* CaMnRhP2 [I-4m2], (100) face, 7.9 Å thick: HSE (remark: doubtful) work function Φ 3.80 eV
* LaPtGeSi [P2_1/m], (010) face, 13.0 Å thick: r²SCAN work function Φ 3.88 eV
* CeRu2P2 [I4/mmm], (100) face, 8.0 Å thick: r²SCAN work function Φ 3.82 eV
* Ti6CSb2 [Fm-3m], (111) face, 4.8 Å thick: r2SCAN+D3(BJ)+SOC work function Φ 4.07 eV
* Ti3Ir2Ge3 [P-62m], (10-10) face, 12.2 Å thick: HSE work function Φ 4.66 eV
* Y3PdAl3Si2 [P-62m], (10-10) face, 5.9 Å thick: DFT-LDA work function Φ 2.95 eV
* InAl5 [P4/mmm], (110) face, 6.3 Å thick: r²SCAN (remark: doubtful) work function Φ 4.48 eV
* YScAsTe [R3m], (11-20) face, 4.0 Å thick: GGA-PBEsol work function Φ 3.85 eV